phonons at Γ and the response to a field (r²SCAN+rVV10) gives Sb$_2$TeS$_2$ in R-3m an effective POP energy of 26 meV.